Computed values

crystal & symmetry & system & theory & remark & result \\
\hline
gas-phase insertion pathway from HfI$_4$ + SiCl$_2$ to Hf(SiCl$_2$I)I$_3$ & - & - & collision-limit rate theory on PBE0-D3(BJ)//ωB97X-D3(BJ) & the same calculation in ωB97M-V missed its lab check on rates; no saddle was found, and the real rate may be far lower; may be far slower at low pressure; the bond is only partly broken in the product & log10 of an upper bound on the rate constant in cm³ molecule⁻¹ s⁻¹ (100 °C, high-pressure limit) -9.6; log10 of an upper bound on the rate constant in cm³ molecule⁻¹ s⁻¹ (200 °C, high-pressure limit) -9.6; log10 of an upper bound on the rate constant in cm³ molecule⁻¹ s⁻¹ (300 °C, high-pressure limit) -9.5; log10 of an upper bound on the rate constant in cm³ molecule⁻¹ s⁻¹ (400 °C, high-pressure limit) -9.5 \\
a free-standing (010) film of 6 cation layers cut from antipolar orthorhombic (Pbca) HfO2 & - & indexed on a 10.0 × 5.2 × 5.0 Å cell, at -3% biaxial strain, bare & r²SCAN+rVV10 & not checked against measurements; the k-mesh can miss a band edge & ionisation energy (mean of both faces) 7.96 eV; electron affinity (mean of both faces) 3.53 eV; computed band gap (counting any surface states) 4.43 eV \\
amorphous Si3N4 with 4.3 NH2 and 4.3 NH per nm² & - & N atom (bonded to 2 C and Mo; 1.8 Å above the adsorbate-free surface's top heavy atom) of intact adsorbed Mo(NMe2)4, coverage 0.86 per nm² & HSE06 ΔSCF on r²SCAN+rVV10 geometries & not checked against measurements; one small patch, and a learned potential made the glass; the surface is metastable, as it has a lower form; partly dissociated, with a bond stretched by over 18%; a bond of the surface opens & core-level N 1s binding-energy shift (relative to N bonded to 2 C and Mo in gaseous Mo(NMe2)4) -0.53 eV \\
isolated Au adatom on a freestanding 2H-phase WS$_2$ monolayer biaxially stretched by 4% & - & - & rev-vdW-DF2 & not checked against measurements & formation energy when neutral (from fcc Au) 2.52 eV \\
scission of CH$_3$CCH* into CH$_3$CC* and H* on the (011) face of IrSi terminated by Si (axes b < a < c) & - & - & RPBE//rev-vdW-DF2 & - & activation barrier from the adsorbed reactant 1.29 eV; energy of the transition state relative to the gas-phase reactant -0.02 eV \\
bixbyite In$_2$O$_3$ & - & Ru substituting for In, charge +2, spin 3/2, on the In site with 6 O at a mean 2.18 Å, about S6 symmetry, nucleus: In with 6 O at 2.17 to 2.23 Å, 5.08 Å from the atom with the most spin, mean of 6 alike & r²SCAN on HSE06 geometries & - & quadrupole coupling eQVzz/h of ¹¹⁵In 148 MHz; net spin on the atom (in its Voronoi cell) 0.000 electrons \\
gas-phase reaction [InH2(SH)]2 → 2 InH2(SH) & - & - & a collision-limit estimate on ωB97M(2)//PBE0-D3(BJ) & not checked against measurements & log10 of an upper bound on the high-pressure rate constant in s⁻¹ (200 °C) 3.3; log10 of an upper bound on the high-pressure rate constant in s⁻¹ (300 °C) 6.0; log10 of an upper bound on the high-pressure rate constant in s⁻¹ (400 °C) 7.9 \\
the gas-phase ion-pair formation e⁻ + Ta(NEt)Br3 → Ta(NEt)Br2⁺ + Br⁻ + e⁻ & - & - & B2GP-PLYP-D3(BJ)//ωB97X-D3(BJ) & not checked against measurements & thermochemical threshold energy at 0 K 8.64 eV \\
gaseous Cu(OiPr) & - & name: isopropoxocopper & ωB97X-D3(BJ) & - & Cu-O distance 1.802 Å \\
rutile SnO2 & P42/mnm & vacancy on Sn's site, charge -4 & HSE06 & a lower structure may have been missed; this charge state may not be the stable one & distance from the vacant site to O (the 2 nearest O) 2.13 Å; distance from the vacant site to O (the 3rd to 6th nearest O) 2.26 Å \\
geminally hydroxylated α-quartz SiO$_2$(0001) (9.7 silanols per nm²) after 3.5 OH per nm² have been replaced with Cl & - & reaction OH(surface) + 1/2 Cl2(g) → Cl(surface) + 1/2 O2(g) + 1/2 H2(g), 1.44 nm² cell & rev-vdW-DF2//r²SCAN+rVV10 & not checked against measurements & mean reaction energy (from zero up to this coverage) 2.01 eV \\
InGaZnO$_4$ & #10 & vacancy-Sn pair (V$_\text{Ga}$–Sn$_\text{In}$), Ga and Zn ordered in rows, charge -1, spin 1/2, on the In site with 6 O at a mean 2.19 Å, about C1 symmetry, nucleus: O with 2 Zn at 1.97 to 1.98 Å and 1 Ga at 2.14 Å, with the most spin & HSE06 & - & isotropic ¹⁷O hyperfine coupling a -50.2 MHz; axial ¹⁷O hyperfine coupling b (A∥ = a + 2b) -129 MHz; quadrupole coupling eQVzz/h of ¹⁷O -14.4 MHz; field-gradient asymmetry η 0.05; net spin on the atom (in its Voronoi cell) 0.881 electrons; net s spin on the atom (in its PAW sphere) 0.013 electrons \\
diamond-cubic Ge & Fd-3m & Rh on Ge's site, with the pure elements as reservoirs & r²SCAN with HSE06 band edges & an unsure finite-size correction; not checked against measurements & formation energy with Fermi level in mid gap 0.62 eV; most stable charge with Fermi level in mid gap 0.00 e \\
Si$_{30}$C$_{10}$O$_{55}$H$_{30}$ supercell representing OSG (SiCOH) with 1 terminal methyl per 3 Si & - & one CO2 molecule, at one cell's lowest site, centred 2.32 Å from the nearest atom of the undisturbed glass, closest contact O to H 2.48 Å & rev-vdW-DF2 on r²SCAN+rVV10 geometries & not checked against measurements; the glass is a bond-switching model & solution energy (from the free gas, negative if bound) -0.34 eV \\
transition state of the gas-phase reaction Si(CH3)3(NHSi(CH3)3) + cyclo[NHSiH2NHSiH2] → Si(CH3)3(cyclo[NSiH2NHSiH2]) + Si(CH3)3(NH2) & - & singlet path; second reactant: a molecular model of a silazane ring of two Si; surface modeled: silicon nitride & ωB97X-D3(BJ) & - & H-N distance (forming bond) 1.09 Å; H-N Mayer bond order (forming bond) 0.72 \\
Ir adatom on a free-standing 1T-HfSe$_2$ monolayer with a nearest-neighbour Se divacancy across the layer, one vacancy in the top and one in the bottom face & - & - & HSE06+rVV10 on r²SCAN+rVV10 geometries & not checked against measurements; the empty opening is metastable; leaving the opening costs more & barrier to pass through the sheet from where it lands 1.58 eV \\